Computed values

DFT-r2SCAN run on Hf2Ta5C7 in R-3m finished: lattice constant a = 3.186 Å, lattice constant c = 54.72 Å